V_O defect in amorphous InGaZnO₄ generated with a cooling rate of 3 K/ps, realization no. 7 of the 168-atom cell by HSE06 (relaxed in HSE06) (remark: a learned potential made the glass; not checked against measurements) → long-range migration barrier from the deepest site (charge +2) 1.34 eV